Simulation summary

| Compound | Symmetry | Case | Functional | Result |
|---|---|---|---|---|
| LiNiAl2 (10-10) | P6_3/mmc | spin polarisation off | r2SCAN | workfunction 3.36 eV |
| Cd5In2Sn5O18 | P2_1/m | - | r2SCAN | magnetic moment 0.00 μ_B/atom |
| ordered Sn0.25Ge0.75As | P-6m2 | - | r2SCAN+rVV10 | formation energy per atom -0.02 eV/atom |
| W2Ni3Si | P63/mmc | - | r2SCAN | formation energy per atom -0.30 eV/atom |